Compound; Theory; Mean Bader charge (Li) [e]; Mean Bader charge (Zn) [e]; Mean Bader charge (N) [e]
half-Heusler LiZnN; DFT-r2SCAN; 0.86; 0.90; -1.76